Crystal, Space group, System, Theory, Remark, Formation energy per atom [eV/atom], measured
O6PbSrZr2, Fm-3m, -, PBEsol, -, -2.92, -
Cd2MgS2Se, P3m1, -, LDA, -, -0.90, -
C5GeSi4, R3m, -, PET-MAD-S 1.6 (machine-learned potential), doubtful: it includes the strain energy of another functional's geometry, 0.55, -
HfLa2N2S2, P-6m2, -, r2SCAN, -, -1.68, -
GeBi2Sb2I2, R-3m, -, PBE, doubtful: it includes the strain energy of another functional's geometry, -0.15, -
AsCa2In2Sb, P4mm, -, rVV10, -, -0.55, -
Bi4S3Te3, C2/m, -, PET-MAD-S 1.6+D3(BJ) (machine-learned potential), -, -0.35, -
CaO6SrTi2, Amm2, -, PBEsol, -, -3.25, -
Ni2SeTe, P-6m2, -, PBE, -, -0.19, -
GaSb2P3, I-4m2, -, PBEsol, -, 0.22, -
GeSiTe8Zr2, Pmmm, -, MACE-MPA-0 (machine-learned potential), -, -0.27, -
O3W, P-42_1m, -, SCAN, -, -2.29, "O3W (α): formation enthalpy -842.9 kJ/mol, or -2.184 eV/atom (298 K)"
S3SeSn4Te4, P3m1, -, LDA, -, -0.22, -
AsGaIn3Sb3, Pmm2, -, PET-OMat-S (machine-learned potential), -, -0.13, -
goethite (FeHO2), Pnma, spins ferromagnetic, PBE, -, -1.06, "FeHO2 (goethite (α), Pnma): formation enthalpy -559.3 kJ/mol (298 K)"
Hg3O8Zn5, Pm, -, r2SCAN, doubtful: it includes the strain energy of another functional's geometry, -1.09, -